First-principles data

MACE-MPA-0 (machine-learned potential) gives FeCoGa in I4mm a shear modulus (Hill average) of 53.99 GPa, a Young's modulus (Hill average) of 145.3 GPa, an elastic constant C11 of 170.0 GPa, an elastic constant C12 of 138.9 GPa, an elastic constant C13 of 152.9 GPa and an elastic constant C33 of 201.1 GPa.